Al4B9 (space group R-3m, No. 166) was studied in r2SCAN, where its density equals 3.05 g/cm³, its energy above competing phases equals -1 meV/atom, its cohesive energy equals 5.46 eV/atom and its states at Fermi level equals 0.10 per eV per atom.
PdGaO2 (space group P63/mmc) was studied in r2SCAN, where its volume equals 11 Å³/atom.